Calculated properties

the reaction RhCl(PF3)2* + B* → Rh(PF3)2* + BCl* on the Rh(111) surface was studied in RPBE//rev-vdW-DF2, where its activation barrier from the separately adsorbed reactants equals 0.22 eV. A Ga atom (bonded to 5 O; 3.98 Å from the defect) at an O vacancy (charge +2; the missing O was bonded to 3 Ga; nearest metals Ga at 2.0 Å, Ga at 2.1 Å, Ga at 2.2 Å, Zn at 2.7 Å and Zn at 3.1 Å) in amorphous In-Ga-Zn oxide (In:Ga:Zn = 1:2:1) was studied in r2SCAN (remark: not checked against measurements; a learned potential made the glass; without the cell's charged background, about 0.2 eV higher per unit of positive charge; with the core hole its sign may differ), where its initial-state Ga 1s binding-energy shift (relative to its element's mean in the defect-free film) equals 0.05 eV and its initial-state Ga 1s binding-energy shift (relative to the same atom without the defect) equals -0.01 eV. Within HSE06//r2SCAN+rVV10, the reaction NH2(surface) + HCl(g) → Cl(surface) + NH3(g) on rearranged form of amorphous Si3N4 with NH2 and NH, after replacing 2.6 NH2 per nm² by Cl (1.16 nm² cell) (remark: not checked against measurements; its edge-sharing tetrahedra may be unusually reactive; one patch of a glass that a learned potential made) is found to have a mean reaction energy (from zero up to this coverage) of -0.42 eV and a mean reaction energy (from 1.7 per nm² up to this coverage) of -0.29 eV. Within HISS, an Os_Si center in 4H-silicon carbide (P63mc) (on the quasi-cubic site of Si, net spin 2 μB at charge +2 and 1 μB at charge +1) (remark: such barriers missed their lab check, and real ones can be far lower) is found to have a classical capture barrier from the configuration-coordinate curves (hole capture at charge +1) of 0.03 eV and a Marcus capture barrier (hole capture at charge +1) of 0.03 eV. an interstitial O2 molecule in amorphous In-Ga-Zn oxide (In:Ga:Zn = 2:3:1) (at a site beside a void where it rests at charge 0 as a triplet O2 molecule, with O bonded to no metal, and O bonded to no metal) was studied in HSE06 (relaxed in HSE06) (remark: a learned potential made the glass; not checked against measurements, and a related check on crystals missed; one site in one model; includes a lasting rearrangement of the glass), where its transition level below conduction band (0/-2) equals 0.90 eV and its transition level below conduction band (-1/-2) equals 0.94 eV. Cl-precovered (10.3 atoms/nm²), Si-terminated C54-TiSi2(111) with adsorbed Si2H6 (1.36 nm² cell) was studied in RPBE//rev-vdW-DF2 (remark: the same calculation in rev-vdW-DF2 missed its lab check on clean surfaces; the surface itself rearranges; the layer rearranges into a lower form than its reference; an adsorbed state may be short-lived; it may split as it lands; the layer has a lower arrangement that the search missed; may include a further rebuilding of the surface), where its adsorption energy (negative if bound) equals 0.18 eV. The reaction Si-O + H2 → Si-H + H-O of one molecule with one Si-O bond in amorphous Si2N2O network (at one 1.65 Å bond picked as typical, with the attacked Si bonded to 1 O and 3 N, and the leaving O to 2 Si at an angle of 115° to the bond, with the molecule beside it, before it reacts) was studied in r2SCAN+rVV10 (remark: a learned potential made the glass), where its Bader charge of the attacked Si equals 3.13 e, its Bader charge of the leaving O equals -1.65 e, its Bader charge of the molecule's attacking H equals 0.01 e and its Bader charge of the transferred H equals -0.02 e. The reaction O-H* + SiMe3(NMe2) → O-SiMe3* + HNMe2 (SiMe3(NMe2) = (dimethylamino)trimethylsilane) on amorphous Al2O3 with 7.2 OH per nm² (1.11 nm² cell, gas at 10 Pa) was studied in transition-state theory on optB88-vdW//r2SCAN+rVV10 (remark: r2SCAN+rVV10 missed its lab check on sticking probabilities; a higher saddle may lie on the way; one patch of a glass that a learned potential made; the saddle may be that of another motion; the slab has a lower form), where its log10 of the net rate per site in s⁻¹, ignoring competing reactions (150 °C) equals 1.3, its log10 of the net rate per site in s⁻¹, ignoring competing reactions (250 °C) equals 0.5, its log10 of the net rate per site in s⁻¹, ignoring competing reactions (350 °C) equals 0.0 and its log10 of the net rate per site in s⁻¹, ignoring competing reactions (450 °C) equals -0.3. Within B2GP-PLYP-D3(BJ)//ωB97X-D3(BJ), the gas-phase ion-pair formation e⁻ + BMe(NEt2) → BMe⁺ + NEt2⁻ + e⁻ (remark: not checked against measurements) is found to have a thermochemical threshold energy at 0 K of 12.13 eV. Within ωB97M-V//ωB97X-D3(BJ), the gas-phase dissociative ionization e⁻ + InH2(SMe) → InH(SMe) + H⁺ + 2 e⁻ (remark: not checked against measurements) is found to have a thermochemical threshold energy at 0 K of 16.47 eV. Within r2SCAN, vanadium replacing Si in GeSi3 (P-4m2) (an ordered alloy, on the 2g site with 2 Si + 2 Ge neighbours at a mean 2.38 Å) is found to have a distance from the V atom to its nearest neighbour, Si (charge 0) of 2.45 Å, a displacement of the V atom from the lattice site (charge 0) of 0.00 Å, a distance from the V atom to its nearest neighbour, Si (charge -1) of 2.44 Å and a displacement of the V atom from the lattice site (charge -1) of 0.01 Å. Within harmonic transition-state theory on RPBE//rev-vdW-DF2, cyclo[CH(SiH)CHCHCHCH]* ⟶ cyclo[CH(Si)CHCHCHCH]* + H* on NiSi2(111) with Si termination is found to have a log10 of the forward rate constant in s⁻¹ (200 °C) of 6.1, a log10 of the forward rate constant in s⁻¹ (300 °C) of 7.4, a log10 of the forward rate constant in s⁻¹ (400 °C) of 8.2 and a log10 of the backward rate constant in s⁻¹ (300 °C, per site at unit coverages) of 8.3.